Task: estimate the r²SCAN+D4 result for MgCd3Te4 (No. 115) (fixed MgZn3Te4 cell).
Answer: computed smallest valence-to-conduction band gap at the same k-point 2.041 eV

Task: estimate the vdW-DF-cx result for Ag2CaSiTe4 (No. 121).
Answer: computed band gap 1.0 eV

Task: estimate the MACE-MPA-0 (machine-learned potential) result for Ag2HgGeTe4 (I-4) (+1.5% biaxial strain in the (001) plane).
Answer: cell volume per atom 34 A^3/atom

Task: estimate the HSE06 result for Zr2PdSb3 (P-4m2) (+1.5% biaxial strain in the (001) plane).
Answer: computed band gap 0.0 eV